hexagonal close-packed elemental magnesium; DFT-r2SCAN; theoretical bandgap 0.00 eV [experiment: band gap 0 eV (hex, a metal, no gap)]
Li2PO2N (space group Cmc21); an optimally tuned hybrid; theoretical bandgap 9.16 eV
Li<sub>4</sub>GeO<sub>4</sub> (lithium orthogermanate) (space group P-1, triclinic); DFT-HSE06; theoretical bandgap 5.88 eV
ZrTi<sub>2</sub>N<sub>3</sub>I<sub>3</sub> (space group Pmm2, orthorhombic), non-spin-polarized; r2SCAN+rVV10; theoretical bandgap 0.54 eV
YOBr (yttrium oxide bromide) (space group R-3m, rhombohedral); rev-vdW-DF2; theoretical bandgap 3.52 eV
K<sub>2</sub>COS<sub>2</sub>·2H<sub>2</sub>O (space group P1, triclinic); GW (G₀W₀@HSE06); theoretical bandgap 5.82 eV
spinel mercury chromite; DFT-PBE; theoretical bandgap 0.47 eV
barium strontium bismuth oxide (Ba<sub>2</sub>Sr<sub>2</sub>Bi<sub>2</sub>O<sub>9</sub>) (space group P-3m1, trigonal); r2SCANh; theoretical bandgap 1.63 eV